Computed values

Calculations on P at the coincidence interface of Ru(0001) with N-terminated WC-type TaN(0001) (one solute atom per 1.01 nm², matched at 16:13 surface cells, rotated by 13.9°, TaN strained by 2.2% and 2.2%) with DFT-PBEsol (remark: not checked against measurements; an idealized interface, with no sites tried inside the TaN) yield a segregation energy from a substitutional site in bulk Ru (negative if bound) (most stable site) of -0.78 eV.
Calculations on Mg at the coincidence interface of Ru(0001) with O-terminated α-quartz SiO2(0001) (most stable interstitial site, one solute atom per 0.82 nm², matched at 13:4 surface cells, rotated by 13.9°, SiO2 strained by -0.9% and -0.9%) with DFT (r2SCAN) (remark: not checked against measurements; an idealized interface, with no sites tried inside the SiO2; an atom of the other material was displaced) yield a segregation energy from a substitutional site in bulk Ru (negative if bound) of -4.61 eV.
Calculations on Sb at the (10-12)[1-210] symmetric tilt grain boundary in hcp Ru (substituting on the most compressed Ru site, one solute atom per 0.69 nm²) with DFT (r2SCAN) (remark: this method missed its lab check) yield a segregation energy from a substitutional site in bulk Ru (negative if bound) of -0.27 eV.
Calculations on Si at the coincidence interface of Ru(0001) with two sheets of graphene (one solute atom per 0.82 nm², matched at 13:16 surface cells, rotated by 13.9°, graphene strained by -1% and -1%) with RPBE+D4 (remark: not checked against measurements; an idealized interface, with no sites tried inside the graphene; its dispersion energy is unsure; its electronic state is unsure) yield a segregation energy from a substitutional site in bulk Ru (negative if bound) (most stable site) of -1.06 eV.
With DFT-PBEsol, we obtain for Ni at the Ru/TiN coincidence phase boundary, (0001) plane of Ru against the N-terminated (111) plane of TiN (1 solute per 1.01 nm², 16:13 surface unit cell match, twist angle 13.9°, TiN strain 0.3% and 0.3%) (remark: not checked against measurements; an idealized interface, with no sites tried inside the TiN) a segregation energy from a substitutional site in bulk Ru (negative if bound) (most stable site) of -0.51 eV.
With DFT (r2SCAN), we obtain for Nb at the coincidence interface of Ru(0001) with bcc Ta(110) (substituting on the most open Ru site, one solute atom per 0.76 nm², matched at 6:5 surface cells, rotated by 19.5°, Ta strained by 0.2% and -1.8%) (remark: not checked against measurements; an idealized interface, with no sites tried inside the Ta) a segregation energy from a substitutional site in bulk Ru (negative if bound) of 0.24 eV.